Calculated properties

TiC in Fm-3m, O trapped at a vacancy of Ti, O next to 5 Ti and 2 C, host C displaced off the lattice sites, including the vacancy's formation, O taken from O2 gas, removed Ti referred to the pure element by r²SCAN+rVV10 on rescaled r²SCAN geometries (remark: not checked against measurements) -> heat of solution without zero-point correction 1.39 eV, zero-point-corrected dissolution energy (zero-point term from r²SCAN) 1.42 eV
an extra V atom in amorphous Si3N4, charge +1, Fermi level at mid-gap, mean over cells' lowest sites by DD-PBE0 on r²SCAN geometries (remark: not checked against measurements; a learned potential made the glass; the guest binds to a flaw of the glass in some cells) -> formation energy with μ_V set to the energy of an isolated V atom -3.65 eV
Ta2AlC in P63/mmc, Ti on Ta's site by RPBE on r²SCAN geometries (remark: not checked against measurements) -> defect formation energy of dissolved Ti, chemical potentials fixed by bulk Ti and bulk Ta -0.65 eV
RhSi in Pnma, Zr on Si's site by DFT-r2SCAN (remark: not checked against measurements) -> defect formation energy of dissolved Zr, chemical potentials fixed by bulk Zr and bulk Si 1.47 eV
an extra Mo atom in amorphous Hf2Si2O5N2, charge 0, mean over cells' lowest sites by HSE06 on r²SCAN geometries (remark: not checked against measurements; a learned potential made the glass) -> formation energy with μ_Mo set to the energy of an isolated Mo atom -2.13 eV
an extra Co atom in amorphous TiSi2O6, charge +2, Fermi level at mid-gap, mean over cells' lowest sites by r²SCAN+rVV10 on r²SCAN geometries (remark: not checked against measurements; a learned potential made the glass; the glass settled further in some cells) -> E<sub>sol</sub> vs. bulk Co 0.05 eV, formation energy with μ_Co set to the energy of an isolated Co atom -4.84 eV
hexagonal TaN in #189, La<sub>Ta</sub> center, energetically preferred site among the inequivalent ones by optB86b-vdW on r²SCAN geometries (remark: not checked against measurements; may not be converged with the cell's size) -> defect formation energy of dissolved La, chemical potentials fixed by bulk La and bulk Ta 1.68 eV
OsAl in Pm-3m, Ar trapped at a vacancy of Os, Ar next to 8 Al and 6 Os, including the vacancy's formation, Ar taken from Ar gas, removed Os referred to the pure element by DFT-r2SCAN (remark: not checked against measurements) -> heat of solution without zero-point correction 7.51 eV, dissolution energy including zero-point vibrational energy 7.54 eV
trigonal Nb<sub>2</sub>N in #162, Sn<sub>N</sub> center, energetically preferred site among the inequivalent ones by optB86b-vdW on r²SCAN geometries (remark: not checked against measurements) -> dissolution energy of Sn with bulk Sn and N<sub>2</sub> as reference states 9.15 eV
cubic NiSi<sub>2</sub> in #225, Ca<sub>Ni</sub> center, chemical potentials bounded by the elemental phases or spontaneous vacancy formation, competing compounds not considered by optB86b-vdW on r²SCAN geometries (remark: not checked against measurements) -> defect formation energy of dissolved Ca, Ni-rich chemical potentials, bulk Ca reference 5.02 eV, defect formation energy of dissolved Ca, Si-rich chemical potentials, bulk Ca reference 4.03 eV
hexagonal Ta<sub>5</sub>N<sub>6</sub> in #193, Li<sub>Ta</sub> center, energetically preferred site among the inequivalent ones by DFT-r2SCAN (remark: not checked against measurements; the ideal crystal is unstable in this method) -> defect formation energy of dissolved Li, chemical potentials fixed by bulk Li and bulk Ta -1.77 eV
WN in Pm-3m, Nb on W's site by RPBE on r²SCAN geometries (remark: not checked against measurements) -> defect formation energy of dissolved Nb, chemical potentials fixed by bulk Nb and bulk W -0.83 eV
NbB2 in P6/mmm, interstitial Cl, most stable site, Cl next to 1 B, Cl taken from HCl with release of H2 by DFT-r2SCAN (remark: not checked against measurements; the real crystal is probably full of vacancies, unlike this ideal one; the small cell strains the interstitial, raising its energy) -> heat of solution without zero-point correction 12.25 eV, dissolution energy including zero-point vibrational energy 12.29 eV
orthorhombic Mo<sub>2</sub>C in #60, Ga<sub>C</sub> center by PBEsol on r²SCAN geometries (remark: not checked against measurements) -> heat of solution of gallium (references: bulk Ga, diamond-phase carbon) 4.66 eV
an extra V atom in amorphous WSi2, relaxed from the largest voids, mean over sites by RPBE on r²SCAN geometries (remark: not checked against measurements; a learned potential made the glass) -> E<sub>sol</sub> vs. bulk V -0.60 eV
MoP in P-6m2, Mg on Mo's site, rich limits set by the pure elements or spontaneous vacancies, ignoring other compounds by PBEsol on r²SCAN geometries (remark: not checked against measurements) -> defect formation energy of dissolved Mg, Mo-rich chemical potentials, bulk Mg reference 1.77 eV, defect formation energy of dissolved Mg, P-rich chemical potentials, bulk Mg reference 0.25 eV
an extra Ta atom in amorphous SiO2, charge +1, Fermi level at mid-gap, mean over cells' lowest sites by r²SCAN+rVV10 on r²SCAN geometries (remark: not checked against measurements; a learned potential made the glass) -> E<sub>sol</sub> vs. bulk Ta 3.35 eV, formation energy with μ_Ta set to the energy of an isolated Ta atom -4.96 eV
interstitial Co solute atom in hydrogenated amorphous silicon carbonitride SiCN:H (21% H), total cell charge 0, mean over cells of the lowest-energy site by PBEsol on r²SCAN geometries (remark: not checked against measurements; the glass is a bond-switching model; the guest binds to a flaw of the glass in some cells; the glass settled further in some cells) -> E<sub>sol</sub> vs. bulk Co 1.00 eV, formation energy with μ_Co set to the energy of an isolated Co atom -4.82 eV
orthorhombic Ni<sub>2</sub>Si in #62, one P atom captured by the Ni monovacancy, P at V_Ni, lowest-energy of the inequivalent Ni sites, CN = 8 Ni, one Si shifted from its own sublattice to an Ni site, E<sub>f</sub> of V_Ni included, μ_P from PH<sub>3</sub> releasing H<sub>2</sub>, μ_Ni from pure Ni by DFT-r2SCAN (remark: not checked against measurements) -> heat of solution without zero-point correction 2.05 eV, dissolution energy including zero-point vibrational energy 1.88 eV
an extra Co atom in amorphous MgSiO3, charge 0, mean over cells' lowest sites by HSE06 on r²SCAN geometries (remark: not checked against measurements; a learned potential made the glass; the glass settled further in some cells) -> formation energy with μ_Co set to the energy of an isolated Co atom -0.78 eV
tetragonal MoSi<sub>2</sub> in #139, La<sub>Si</sub> center, chemical potentials bounded by the elemental phases or spontaneous vacancy formation, competing compounds not considered by RPBE on r²SCAN geometries (remark: not checked against measurements; may not be converged with the cell's size) -> defect formation energy of dissolved La, Mo-rich chemical potentials, bulk La reference 3.93 eV, defect formation energy of dissolved La, Si-rich chemical potentials, bulk La reference 4.62 eV
hexagonal ZrB<sub>2</sub> in #191, vanadium-for-Zr substitution by RPBE on r²SCAN geometries (remark: not checked against measurements; may not be converged with the cell's size) -> defect formation energy of dissolved V, chemical potentials fixed by bulk V and bulk Zr 1.76 eV
normal-density amorphous SiO<sub>2</sub> prepared by bond switching with a single Co interstitial, charge q = +1, E<sub>F</sub> − E<sub>VBM</sub> = E<sub>g</sub>/2, mean of the per-cell minimum-energy sites by PBEsol on r²SCAN geometries (remark: not checked against measurements; the glass is a bond-switching model) -> E<sub>sol</sub> vs. bulk Co 3.46 eV, formation energy with μ_Co set to the energy of an isolated Co atom -2.36 eV
normal-density amorphous SiO<sub>2</sub> prepared by bond switching with a single La interstitial, charge q = +2, E<sub>F</sub> − E<sub>VBM</sub> = E<sub>g</sub>/2, mean of the per-cell minimum-energy sites by HSE06 on r²SCAN geometries (remark: not checked against measurements; the glass is a bond-switching model) -> formation energy with μ_La set to the energy of an isolated La atom -4.95 eV
cubic AuAl<sub>2</sub> in #225, Re<sub>Au</sub> center, chemical potentials bounded by the elemental phases or spontaneous vacancy formation, competing compounds not considered by RPBE on r²SCAN geometries (remark: not checked against measurements) -> defect formation energy of dissolved Re, Au-rich chemical potentials, bulk Re reference 1.77 eV, defect formation energy of dissolved Re, Al-rich chemical potentials, bulk Re reference 0.52 eV
tungsten interstitial in amorphous hydrogenated silicon, 10 at.% hydrogen, charge q = +1, E<sub>F</sub> − E<sub>VBM</sub> = E<sub>g</sub>/2, mean of the per-cell minimum-energy sites by HSE06 on r²SCAN geometries (remark: not checked against measurements; a learned potential made the glass; charge or spin leaves the guest in some cells) -> formation energy with μ_W set to the energy of an isolated W atom -7.08 eV
Mo3Al in Pm-3n, Re on Al's site, rich limits set by the pure elements or spontaneous vacancies, ignoring other compounds by optB86b-vdW on r²SCAN geometries (remark: not checked against measurements) -> defect formation energy of dissolved Re, Mo-rich chemical potentials, bulk Re reference 0.62 eV, defect formation energy of dissolved Re, Al-rich chemical potentials, bulk Re reference 1.53 eV
tetragonal Ta<sub>4</sub>N<sub>5</sub> in #87, one C atom captured by the Ta monovacancy, C (1 N neighbours), off-lattice host N, energy incl. vacancy formation, C delivered from CH<sub>4</sub> with H<sub>2</sub> released, μ_Ta = pure Ta by PBEsol on rescaled r²SCAN geometries (remark: not checked against measurements; a site further from the vacancy may bind it more) -> heat of solution without zero-point correction 7.33 eV, zero-point-corrected dissolution energy (zero-point term from r²SCAN) 6.83 eV
interstitial Pt in fluorinated silica glass (SiOF) containing 7% F, charge q = -1, E<sub>F</sub> − E<sub>VBM</sub> = E<sub>g</sub>/2, mean of the per-cell minimum-energy sites by PBEsol on r²SCAN geometries (remark: not checked against measurements; the glass is a bond-switching model) -> E<sub>sol</sub> vs. bulk Pt 5.64 eV, formation energy with μ_Pt set to the energy of an isolated Pt atom -0.77 eV
RuSi in Pm-3m, interstitial Ir by optB86b-vdW on r²SCAN geometries (remark: not checked against measurements; it pushes an atom of Ru off its site) -> E<sub>sol</sub>(Ir) vs. bulk Ir 7.10 eV
Ti2N in P42/mnm, Fe on Ti's site, rich limits set by the pure elements or spontaneous vacancies, ignoring other compounds by PBEsol on r²SCAN geometries (remark: not checked against measurements) -> defect formation energy of dissolved Fe, Ti-rich chemical potentials, bulk Fe reference 2.16 eV, defect formation energy of dissolved Fe, N-rich chemical potentials, bulk Fe reference -0.05 eV
Zn interstitial in amorphous SiBCN with an H content of 8%, total cell charge 0, mean over cells of the lowest-energy site by r²SCAN+rVV10 on r²SCAN geometries (remark: not checked against measurements; the glass is a bond-switching model; the guest binds to a flaw of the glass in some cells; the glass settled further in some cells) -> E<sub>sol</sub> vs. bulk Zn -1.08 eV, formation energy with μ_Zn set to the energy of an isolated Zn atom -2.77 eV